We ran HSE06-D3(BJ)//r²SCAN+rVV10 with a CCSD(T) cluster correction on the reaction O-SiMe(OMe)2* + H2O → O-SiMe(OH)(OMe)* + MeOH (co-reactant's ligand exchange; following O-H* + SiMe(OMe)3 → O-SiMe(OMe)2* + MeOH; the grafted Si is bonded to one O of the surface) on OH-terminated α-cristobalite SiO2(101) with 4.9 OH nm⁻² as single silanols (slab area 1.63 nm² per cell) (remark: not checked against measurements) and found that its E(pre-reaction complex) − E(surface) − E(gas-phase reactant) is -0.69 eV, its net energy change from isolated reactants to isolated products is 0.13 eV, its ΔE (separated reactants → adsorbed products, before desorption) is -0.67 eV and its energy required to desorb the gaseous product is 0.79 eV. We ran HSE06-D3(BJ)//r²SCAN+rVV10 on the reaction N-H* + AlCl3 → N-AlCl2* + HCl (first ligand exchange) on Si(100)-2×1 saturated with coadsorbed NH2 and H (one pair per dimer, all NH2 on one side of the row) (slab area 1.18 nm² per cell) (remark: not checked against measurements) and found that its E(pre-reaction complex) − E(surface) − E(gas-phase reactant) is -2.21 eV, its net energy change from isolated reactants to isolated products is -0.89 eV, its ΔE_rxn (separated reactants → separated products, best site found) is -0.94 eV, its ΔE (separated reactants → adsorbed products, before desorption) is -1.28 eV and its energy required to desorb the gaseous product is 0.39 eV.